Computed values

HSE06 ΔSCF on r²SCAN+rVV10 geometries predicts that a Zr atom (in C9H24N3Zr; bonded to 3 N, and to 2 O of the surface) of the adsorbed product of the step O-H* + Zr(NEtMe)4 → O-Zr(NEtMe)3* + HNEtMe on amorphous Ta2O5 surface with OH at an areal density of 4.7 nm⁻² (0.79 nm⁻² coverage) (remark: not checked against measurements; one small patch, and a learned potential made the glass; the surface is metastable, as it has a lower form; the product may have lower forms; less sure for a transition metal in a compound) has a core-level Zr 3d5/2 binding-energy shift (relative to Zr bonded to 4 N in gaseous Zr(NEtMe)4) of 0.18 eV.
PBEsol ΔSCF on r²SCAN+rVV10 geometries predicts that a Zr atom (bonded to 3 N and 5 C, and to Al of the surface) of intact adsorbed ZrCp(NMe2)3 on bare Al(111) surface (0.91 nm⁻² coverage) (remark: not checked against measurements; partly dissociated, with a bond stretched by over 18%; less sure for a transition metal in a compound) has a core-level Zr 3d5/2 binding-energy shift (relative to Zr bonded to 3 N and 5 C in gaseous ZrCp(NMe2)3, after adding the adsorbate-free surface's work function) of -0.57 eV.
r²SCAN ΔSCF on r²SCAN+rVV10 geometries gives a Zr atom (in C8H24N4Zr; bonded to 4 N, and to 2 F of the surface) of reacted Zr(NMe2)4 (split into C4H12F2N2Zr (with F2 from the slab, with no bond to the surface) and 2 × C2H6N (on Si)) on Si(100)-(2×1), with one F on each dimer atom (coverage 0.85 per nm²) (remark: not checked against measurements; other products may be lower; less sure for a transition metal in a compound) a core-level Zr 3d5/2 binding-energy shift (relative to Zr bonded to 4 N in gaseous Zr(NMe2)4) of 1.50 eV, an initial-state part of the Zr 3d5/2 shift (relative to Zr bonded to 4 N in gaseous Zr(NMe2)4) of 2.30 eV and a final-state (screening) part of the Zr 3d5/2 shift (relative to Zr bonded to 4 N in gaseous Zr(NMe2)4) of -0.80 eV.